DFT results

According to GGA-PBEsol, Ti on the Mo site at the (114)[1-10] symmetric tilt grain boundary in C11b MoSi2 (one solute per 0.81 nm² of boundary area) (remark: not checked against measurements) has a segregation energy at the most stable site, relative to a substitutional site in bulk MoSi2 (negative = favorable segregation) of -0.64 eV.

According to r²SCAN, Cu substituted for Mo at the coincidence interface of tetragonal MoSi2(110) and the Si-terminated 3C-SiC(111) surface (solute replacing Mo, d = 1.3 Å from the interface plane, solute density 1/0.71 nm⁻², coincidence cell 4:9, twist 0.1°, ε(SiC) = -2%, -2.3%) (remark: not checked against measurements; an idealized interface, with no sites tried inside the SiC) has a segregation energy relative to a substitutional site in bulk MoSi2 (negative = favorable segregation) of -1.91 eV.